Calculated properties

DFT-r2SCAN run on anatase hafnium oxide, (001) facet, 10.6 Å thin film finished: computed minimum vertical band gap = 4.174 eV; vs lab value: bulk HfO2 (phase not stated): smallest direct gap = 5.9 eV
HSE06@PBE run on potassium hexachloropalladate(IV) (K₂PdCl₆) [Fm-3m, no. 225], (111) facet, 11.5 Å thin film finished: EA = 5.3 eV
DFT-PBEsol run on LaBi₂ [Cmce, no. 64], Zr_{La} center, site fraction 1/8 finished: ΔE_sub = 1.7 eV
PET-MAD-S 1.6+D3(BJ) (machine-learned potential) run on RbLaF₄ [R-3m, no. 166], (11-20) facet, 8.3 Å thin film finished: surface energy per unit area = 0.6 J/m^2
HSE06@PBE run on In2AlN3 [Cmc21], (100) surface, 5.1 Å film finished: computed minimum vertical band gap = 1.347 eV
DFT-PBE run on S-MgCuAl₂, (001) facet, 7.1 Å thin film (remark: doubtful: it includes the strain energy of another functional's geometry) finished: surface energy per unit area = 1.4 J/m^2
PET-OMAD-S (machine-learned potential) run on Ba₂MoWO₈ [I-4, no. 82] finished: bulk modulus B = 60 GPa
PW91 run on face-centered cubic palladium, (001) facet, 5.8 Å thin film (remark: doubtful: it includes the strain energy of another functional's geometry) finished: surface energy per unit area = 1.5 J/m^2; vs lab value: Pd (fcc, Fm-3m): mean surface energy = 2.1 J/m²
DFT-PBEsol run on Fe₃CoPdNi [Amm2, no. 38] finished: net magnetic moment μ = 1.8 μ_B/atom
DFT-PBE run on In₄GaP₂As₃ [Cm, no. 8], neutral V_{As} center (site 2 of 3), 30-site supercell finished: average outward relaxation of the first-neighbor shell around the defect = -0.121 Å, maximum change in position of a host atom = 0.847 Å
DFT-PBE run on GaTaO4 [Pmc21], (010) surface, 10.0 Å film finished: VBM depth below vacuum = 7.6 eV
WC run on wurtzite CdTe [P63mc], (10-10) surface, 7.9 Å film finished: EA = 3.9 eV; vs lab value: CdTe (zinc blende, F-43m): electron affinity = 4.3 eV
PET-OMat-S (machine-learned potential) run on dibarium silicide (Ba₂Si) [Fm-3m, no. 225], (111) facet, 18.5 Å thin film finished: surface energy per unit area = 0.3 J/m^2
DFT-HSE06 run on titanium disulfide (TiS₂) [P6₃/mmc, no. 194], ultrathin sheet, 4-layer stack finished: EA = 5.8 eV
DFT-PBE run on SrPdZnSi2 [I-4m2], In substituting for Zn, 1 in 5 finished: a = 4.277 Å, unit cell dimension c = 10.48 Å, average of the 4 shortest interatomic distances from the doping site = 2.670 Å, change in cell volume per atom = 1.869 %
DFT-r2SCAN run on InGa₅Al₃Sb₃As₆ [P31m, no. 157] finished: electron effective mass = 0.07 m0
DFT (LDA) run on cristobalite-like germanium diselenide [I-42d, no. 122], (110) facet, 14.3 Å thin film (remark: doubtful: it includes the strain energy of another functional's geometry) finished: surface energy per unit area = 0.6 J/m^2
PET-OMAD-S (machine-learned potential) run on CdZnSeTe [R3m, no. 160], (11-20) facet, 10.9 Å thin film finished: surface energy per unit area = 0.3 J/m^2
PBEsol+SOC run on 4H-gold, (0001) facet, 7.2 Å thin film finished: D(E) averaged from about 0.2 eV below to about 0.2 eV above EF = 0.341 states/eV per atom
DFT-PBE run on VMoNi₄ [C2/m, no. 12], (100) facet, 4.2 Å thin film finished: avg. NN distance rNN = 2.454 Å, z_max − z_min of the slab's atomic positions = 1.995 Å, separation of the closest pair of atoms = 2.439 Å
DFT-PBE run on Be₄Se₃S [P-43m, no. 215], neutral Oᵢ center, pure-element reservoirs, 64-atom supercell finished: formation energy = -0.3 eV
DFT-PBE run on Ge2Si5 [R3m], neutral Si vacancy (site 4 of 10), 42-atom cell, Ge-rich (remark: doubtful: it includes the strain energy of another functional's geometry) finished: formation energy = 3.0 eV
r2SCAN+D3(BJ)-ATM run on GaAlInP₃ [P3m1, no. 156] finished: mean atomic volume = 22 A^3/atom
PET-OMat-S (machine-learned potential) run on Si3Ge5 [P-43m] finished: Γ-point frequency of the computational cell's topmost phonon branch = 391.2 cm^-1, enthalpy of mixing ΔH_mix with respect to pure Fd-3m germanium and Fd-3m silicon = 22.01 meV/atom
DFT-PBE run on RuWO₅ [Pmma, no. 51], Nb_{W} center, site fraction 1/4 finished: D(E) averaged from about 0.4 eV below to about 0.4 eV above EF = 0.220 states/eV per atom
r2SCAN+D3(BJ) run on Sb₂STe₂ [C2/m, no. 12] (remark: doubtful: it includes the strain energy of another functional's geometry) finished: enthalpy of formation = -0.2 eV atom⁻¹
DFT-PBEsol run on Sr2SbPSe6, sheet finished: Γ-point frequency of the computational cell's topmost phonon branch = 430.3 cm^-1
DFT-PBE run on Nb₂CN [R-3m, no. 166], (11-20) facet, 4.7 Å thin film (remark: doubtful: it includes the strain energy of another functional's geometry) finished: surface energy per unit area = 2.7 J/m^2
DFT-r2SCAN run on MoSi2-type Hf₂Cu, (001) facet, 22.3 Å thin film (remark: doubtful: it includes the strain energy of another functional's geometry) finished: surface energy per unit area = 2.8 J/m^2
DFT-PBEsol run on MnFeP₂ [Pmn2₁, no. 31], (010) facet, 10.4 Å thin film finished: net magnetic moment μ = 0.5 μ_B/atom
DFT (LDA) run on VSnS₂Se₂ [Pm, no. 6] (remark: doubtful: it includes the strain energy of another functional's geometry) finished: enthalpy of formation = -0.6 eV atom⁻¹
SevenNet-l3i5 (machine-learned potential) run on B₆C₃Se₂S, ultrathin sheet (remark: doubtful: the cell and its end members may not have kept one structure) finished: mixing energy relative to isostructural B₂CSe and B₂CS sheets = -1.465 meV/atom